DFT results

Compound, Space group, System, Functional, Theoretical band gap [eV]
Fe7Ni, Pmmm, -0.75% biaxial strain in the (001) plane, PBEsol, 0.00
CmPd3, Pm-3m, +3% uniaxial strain along [110], HSEsol, 0.00